rVV10 gives a P-for-S substitution (P_S) (site 2 of 2) in In5GaSe4S2 (space group P3m1) (site fraction 1/6) (remark: doubtful) a net spin moment of the cell of 0.250 μB and a largest spin moment on one atom of 0.076 μB.

r²SCAN gives a Mn-for-Pt substitution (Mn_Pt) in Pt3In7 (space group Im-3m) (site fraction 1/12) (remark: doubtful) a net spin moment of the cell of 3.508 μB.